{"formula": "Cl on O's site in amorphous InGaZnO4", "case": "at an O site originally bonded to Zn at 1.97 Å, Ga at 2.01 Å, In at 2.11 Å, In at 2.54 Å", "xc": "r²SCAN", "remark": "a learned potential made the glass; not checked against measurements; one site in one model", "Fermi level, counted upwards from the conduction band minimum, at which the ion takes two electrons and parts into a neutral O vacancy and a distant ion (charge +1) [eV]": 0.34}